rSCAN predicts that the (11-20) surface of bismuth antimonide (BiSb) (R3m) (film 13.3 angstroms in thickness) (remark: doubtful: it includes the strain energy of another functional's geometry) has a surface energy σ of 0.33 J/m2.

DFT-r2SCAN gives the (11-20) surface of AlB2-type HfB2 (P6/mmm) (6.3 Å film) a surface energy σ of 3.71 J/m2.

DFT-PBE gives C54-TiSi2(100) surface (film 3.6 angstroms in thickness) (remark: doubtful: it includes the strain energy of another functional's geometry) a surface energy σ of 1.96 J/m2.

DFT-r2SCAN predicts that the (010) surface of TaVO5 (P21/m) (9.3 Å film) has a surface energy σ of 0.79 J/m2.

DFT-PBE gives TaNbAsP(010) surface (Imm2) (film 5.1 angstroms in thickness) a surface energy σ of 2.52 J/m2.

DFT-PBEsol predicts that the (110) surface of CoNiAl2 intermetallic (P4/mmm) (film 6.0 angstroms in thickness) has a surface energy σ of 2.08 J/m2.

DFT-PBE predicts that wurtzite InN(11-20) surface (P6_3mc) (film 5.4 angstroms in thickness) has a surface energy σ of 1.31 J/m2.

DFT-PBEsol predicts that ordered PtGe0.5Si0.5(010) surface (Pmc2_1) (film 6.0 angstroms in thickness) has a surface energy σ of 1.92 J/m2.